DFT-PBEsol run on Ag2SrSeTe (#156), neutral Te_Se, simulation box of 30 atoms finished: calculated max. energy gap near EF = 0.366 eV, calculated E_gap (HOMO-LUMO) = 0.366 eV
r2SCAN+D3(BJ)-ATM run on cubic hafnium pyrovanadate (#205), Ge_O (next to 2 V), on 1 of 28 sublattice sites finished: calculated max. energy gap near EF = 1.751 eV, calculated E_gap (HOMO-LUMO) = 0.714 eV
DFT-HSE06 run on cristobalite-like germanium diselenide (#122), Zn_Ge, doped with 6.25% zinc (remark: doubtful: a hybrid seldom loses a moment, so this one has probably kept a false state from its start) finished: calculated max. energy gap near EF = 1.817 eV, M_tot per cell = 0.000 Bohr magnetons, max. atomic spin moment ms = 0.000 Bohr magnetons [observed: undoped GeSe2 (amorphous): optical gap = 2.25 eV]
r2SCAN+D3(BJ)-ATM run on Zn3MgSTe3 (#38) finished: calculated max. energy gap near EF = 0.960 eV, calculated E_gap (HOMO-LUMO) = 0.960 eV
GW (G0W0@r2SCAN) run on AlGa3P2Sb2 (#6), neutral Vac_Sb (next to 1 Al and 3 Ga), simulation box of 32 atoms finished: calculated max. energy gap near EF = 0.308 eV, calculated E_gap (HOMO-LUMO) = 0.308 eV
DFT (LDA) run on ZrSr2GeO6 (#225), Sb_Ge, on 1 of 4 sublattice sites finished: calculated max. energy gap near EF = 2.988 eV, calculated E_gap (HOMO-LUMO) = 0.000 eV
HISS run on GaBaNaF6 (#149), neutral Cu_i, simulation box of 27 atoms finished: calculated max. energy gap near EF = 2.969 eV, calculated E_gap (HOMO-LUMO) = 2.969 eV, M_tot per cell = 1 Bohr magnetons, max. atomic spin moment ms = 0.510 Bohr magnetons
DFT-HSE06 run on In2Ga2AlSb5 (I-4m2), Zn substituting for Ga, 1 in 6 finished: calculated max. energy gap near EF = 0.689 eV, calculated E_gap (HOMO-LUMO) = 0.000 eV
DFT-PBEsol run on GaIn3N4 (#166) finished: calculated max. energy gap near EF = 0.337 eV, calculated E_gap (HOMO-LUMO) = 0.337 eV
DD-r2SCANH run on Bi2MnS4 (#141), Ge_Bi, on 1 of 8 sublattice sites (remark: doubtful: the run may have ended in a false, metastable or unconverged electronic or spin state) finished: calculated max. energy gap near EF = 1.271 eV, calculated E_gap (HOMO-LUMO) = 0.000 eV, M_tot per cell = 0.000 Bohr magnetons
DFT-HSE06 run on cobalt(III) phosphate (#62), Mg_Co, on 1 of 8 sublattice sites (remark: not the ground state) finished: calculated max. energy gap near EF = 2.353 eV, calculated E_gap (HOMO-LUMO) = 0.000 eV, M_tot per cell = 29 Bohr magnetons, max. atomic spin moment ms = 3.183 Bohr magnetons
DSH run on Cs2NaAsBr6 (Fm-3m), neutral Cu interstitial, 30-atom cell (remark: doubtful) finished: calculated max. energy gap near EF = 3.219 eV
DFT-HSE06 run on CsIn5S8 (C2/m), Cl substituting for S (site 3 of 4), 4.17% Cl finished: calculated max. energy gap near EF = 2.209 eV, calculated E_gap (HOMO-LUMO) = 0.000 eV
GAM run on GaInSe2 (#187), Pb_Ga (next to 1 In and 3 Se), on 1 of 12 sublattice sites finished: calculated max. energy gap near EF = 0.225 eV, calculated E_gap (HOMO-LUMO) = 0.000 eV
DFT-HSE06 run on GaIn2P3 (#146), neutral P_Ga (site 2 of 2), simulation box of 24 atoms finished: calculated max. energy gap near EF = 0.685 eV, calculated E_gap (HOMO-LUMO) = 0.685 eV
MN15 run on CdZn2Se3 (I-4m2), neutral Zn interstitial, 30-atom cell finished: calculated max. energy gap near EF = 2.212 eV, calculated E_gap (HOMO-LUMO) = 2.212 eV
DFT-HSE06 run on zinc-blende gallium nitride, Bi_Ga, on 1 of 27 sublattice sites finished: calculated max. energy gap near EF = 1.367 eV, calculated E_gap (HOMO-LUMO) = 1.074 eV [observed: undoped GaN (β, F-43m): band gap = 3.23 eV (300 K, direct)]
DFT (LDA) run on AuPb2I7 (#2) (remark: doubtful) finished: calculated max. energy gap near EF = 0.932 eV
HSE06+D3(BJ) run on Bi3SbS2Te4 (#6), Ge_Sb, on 1 of 4 sublattice sites finished: calculated max. energy gap near EF = 0.646 eV, calculated E_gap (HOMO-LUMO) = 0.000 eV
DFT-HSE06 run on SnZn2GeAs4 (#82) finished: calculated max. energy gap near EF = 0.834 eV, calculated E_gap (HOMO-LUMO) = 0.834 eV
RS-DDH run on Sn3GeSSe7 (#156) finished: calculated max. energy gap near EF = 0.817 eV, calculated E_gap (HOMO-LUMO) = 0.817 eV
HSE12+SOC run on Pb7S3Se3Te (#8) finished: calculated max. energy gap near EF = 0.343 eV, calculated E_gap (HOMO-LUMO) = 0.343 eV
LC-ωPBE run on PbAgBr3 (#6), neutral Vac_Br (site 1 of 3), simulation box of 35 atoms (remark: doubtful) finished: calculated max. energy gap near EF = 5.791 eV
DFT-PBEsol run on AuKTe2 (#127), Sb_Te, on 1 of 16 sublattice sites (remark: doubtful) finished: calculated max. energy gap near EF = 0.210 eV
B1WC run on Zn2Sr2Sb2O (#194) finished: calculated max. energy gap near EF = 1.336 eV, calculated E_gap (HOMO-LUMO) = 1.336 eV
DFT (LDA) run on Zr2La2GeO9 (#12), neutral Zr_La (14-fold site), simulation box of 28 atoms finished: calculated max. energy gap near EF = 3.248 eV, calculated E_gap (HOMO-LUMO) = 0.000 eV
mBEEF run on Zn2Cd3S5 (#160), P_S (site 5 of 5), doped with 20% phosphorus finished: calculated max. energy gap near EF = 1.350 eV, calculated E_gap (HOMO-LUMO) = 0.000 eV
DFT-r2SCAN run on barium stannate (#74) (remark: doubtful) finished: calculated max. energy gap near EF = 1.565 eV, calculated E_gap (HOMO-LUMO) = 1.565 eV [observed: BaSnO3 (cubic perovskite, Pm-3m): band gap = 2.99 eV (single crystal, 297 K, indirect, optical transmission)]
Hartree-Fock+SOC run on AuSrO2 (#12), neutral Vac_O (4-fold site), simulation box of 24 atoms finished: calculated max. energy gap near EF = 8.327 eV, calculated E_gap (HOMO-LUMO) = 8.327 eV
DFT-HSE06 run on Sc5RbTe8 (#12), neutral Vac_Te (site 1 of 4), simulation box of 28 atoms (remark: doubtful: the k-mesh, or the interpolation on it, may be too coarse) finished: calculated max. energy gap near EF = 0.741 eV, M_tot per cell = 2 Bohr magnetons, max. atomic spin moment ms = 0.201 Bohr magnetons
LMBJ run on SnGe2Si13 (#111), P_Ge (site 1 of 2), on 1 of 4 sublattice sites finished: calculated max. energy gap near EF = 0.882 eV, calculated E_gap (HOMO-LUMO) = 0.000 eV
DFT-PBEsol run on AcCN2F (#11) finished: calculated max. energy gap near EF = 3.388 eV, calculated E_gap (HOMO-LUMO) = 3.388 eV